Computed values

Crystal & Space group & System & Theory & Remark & Density of electronic states g(E) within roughly 0.4 eV on either side of the Fermi level [states/eV per atom] \\
\hline
tetragonal SnCuBa & P4/nmm, tetragonal & La-on-Ba substitution ($\mathrm{La_{Ba}}$), 1 out of 8 & DFT (PBEsol) & - & 0.583 \\
tetragonal AlGa$_{2}$LaMg & I$\bar{4}$m2, tetragonal & neutral Mg antisite on the Ga site ($\mathrm{Mg_{Ga}}$), 25-site supercell & hybrid DFT (HSE06) & - & 0.320 \\
tetragonal La$_{2}$SbTe$_{3}$ & P4/nmm, tetragonal & P-on-Te substitution ($\mathrm{P_{Te}}$) (site 1 of 3), 8.33% P substitution & r2SCAN-L & - & 0.267 \\
tetragonal Ga$_{3}$MgBa & I$\bar{4}$m2, tetragonal & neutral interstitial B ($\mathrm{B_{i}}$), 25-site supercell & DFT (PBEsol) & - & 0.374 \\
triclinic BiPd$_{2}$O$_{4}$ & P$\bar{1}$, triclinic & Pt-on-Pd substitution ($\mathrm{Pt_{Pd}}$) (site 3 of 4), 1 out of 8 & DFT (PBEsol) & - & 0.252 \\
Pt7Cu & Fm-3m & - & hybrid DFT (HSE06) & - & 0.841 \\
hexagonal SnZnNb$_{4}$C$_{2}$ & P$\bar{6}$m2, hexagonal & neutral vacancy on the C sublattice ($\mathrm{V_{C}}$), 32-site supercell & DFT (PBEsol) & - & 0.573 \\
Sc2Ru4GaAl & P4/mmm & Sn substituting for Ga, 1 in 4 & HSE03 & - & 0.782 \\
tetragonal Ru$_{2}$Mn$_{4}$Nb$_{5}$Hf & I4mm, tetragonal & two solute atoms far from each other & TPSS & - & 0.539 \\
Pd3NiSi2Ge2 & Pm & - & optB88-vdW & - & 0.304 \\
ZrTe3 & P21/m & Hf substituting for Zr, 1 in 8 & rVV10 & doubtful & 0.338 \\
tetragonal AlAg$_{12}$Mg$_{3}$ & P4/mmm, tetragonal & neutral Al self-interstitial ($\mathrm{Al_{i}}$), 32-site supercell & hybrid DFT (HSE06) & doubtful & 0.279 \\
monoclinic In$_{2}$ZnSr$_{2}$ & C2/m, monoclinic & neutral vacancy on the Sr sublattice ($\mathrm{V_{Sr}}$) (8-fold site), 30-site supercell & r2SCAN+SOC & - & 0.617 \\
rhombohedral TaZr$_{4}$Hf$_{3}$N$_{8}$ & R$\bar{3}$m, rhombohedral & - & HSEsol & - & 0.269 \\
Cu8Sn & I4/mmm & - & BEEF-vdW & - & 0.298 \\
tetragonal Ga$_{2}$In$_{2}$Mg & P4/mbm, tetragonal & Hg-on-In substitution ($\mathrm{Hg_{In}}$), 1 out of 12 & DFT (r2SCAN) & - & 0.419 \\